1. NbB(010) on top of KDyS2(10-14): r²SCAN+rVV10 shortest nearest-neighbour distance across the interface 2.51 Å, interface dipole barrier 1.31 eV
2. substitutional Pt on the Ti site at the C49-TiSi2(010)/Si(001) interface, 0.84 x 10^14 cm^-2: r²SCAN (remark: another sort of site lies lower; an idealized interface; this method failed its lab check) ΔφBn, doped minus clean interface 0.13 eV
3. In0.0625Al0.9375As/Al0.875Ga0.125As on GaAs(001): HSE06 + spin-orbit coupling conduction band offset Ec(Al0.875Ga0.125As) − Ec(In0.0625Al0.9375As) 0.048 eV, valence band offset Ev(In0.0625Al0.9375As) − Ev(Al0.875Ga0.125As) -0.007 eV, theoretical band gap Eg of In0.0625Al0.9375As 1.923 eV, theoretical band gap Eg of Al0.875Ga0.125As 1.965 eV
4. substitutional S on the Si site at the C49-TiSi2(021)/Si(110) interface, 0.6 x 10^14 cm^-2: r²SCAN (remark: another sort of site lies lower; an idealized interface; this method failed its lab check) ΔφBn, doped minus clean interface 0.00 eV